Compound, Case, Functional, Remark, Result
amorphous SiO2 with 4.1 OH per nm², "Sn atom (in Cl2Sn; bonded to 2 Cl, and to 2 O of the surface) of the adsorbed product of the step O-H* + O-SnCl3* → (O)2SnCl2* + HCl (earlier: SnCl4 binds at O-H and loses Cl as HCl), coverage 0.69 per nm²", HSE06 ΔSCF on r2SCAN+rVV10 geometries, "not checked against measurements; one small patch, and a learned potential made the glass; the surface is metastable, as it has a lower form; the product may have lower forms", Sn 3d5/2 CLS relative to Sn coordinated to 4 Cl in an isolated SnCl4 molecule -0.87 eV
"hydroxylated ZnO(10-10) surface of wurtzite with 3.0 terminal OH, 3.0 bridging OH and 3.0 H2O molecules per nm²", "Sn atom (in C6H18N3Sn; bonded to 3 N, and to 2 O of the surface) of the adsorbed product of the step O-H* + Sn(NMe2)4 → O-Sn(NMe2)3* + HNMe2, coverage 0.75 × 10¹⁴ cm⁻²", r2SCAN ΔSCF on r2SCAN+rVV10 geometries, not checked against measurements; the product may have lower forms, Sn 3d5/2 core-level binding-energy shift relative to Sn with 4 N neighbours in gaseous TDMASn -0.45 eV; initial-state part of the Sn 3d5/2 shift (relative to Sn bonded to 4 N in gaseous Sn(NMe2)4) 0.35 eV; final-state (screening) part of the Sn 3d5/2 shift (relative to Sn bonded to 4 N in gaseous Sn(NMe2)4) -0.80 eV
"hydroxylated rutile SnO2(110), with 4.7 terminal OH and 4.7 bridging OH per nm²", "Sn atom (in C4H12N2Sn; bonded to 2 N, and to 2 O of the surface) of the adsorbed product of the step O-H* + O-Sn(NMe2)3* → (O)2Sn(NMe2)2* + HNMe2 (earlier: Sn(NMe2)4 binds at O-H and loses NMe2 as HNMe2), coverage 0.78 per nm²", PBEsol ΔSCF on r2SCAN+rVV10 geometries, not checked against measurements; the product may have lower forms, Sn 3d5/2 core-level binding-energy shift relative to Sn with 4 N neighbours in gaseous TDMASn 0.65 eV
clean monoclinic HfO2(-111) surface, "Sn atom (bonded to 4 N, and to 2 O of the surface) of intact adsorbed Sn(NMe2)4, coverage 0.76 × 10¹⁴ cm⁻²", r2SCAN ΔSCF on r2SCAN+rVV10 geometries, not checked against measurements, Sn 3d5/2 core-level binding-energy shift relative to Sn with 4 N neighbours in gaseous TDMASn -0.39 eV; initial-state part of the Sn 3d5/2 shift (relative to Sn bonded to 4 N in gaseous Sn(NMe2)4) 0.63 eV; final-state (screening) part of the Sn 3d5/2 shift (relative to Sn bonded to 4 N in gaseous Sn(NMe2)4) -1.02 eV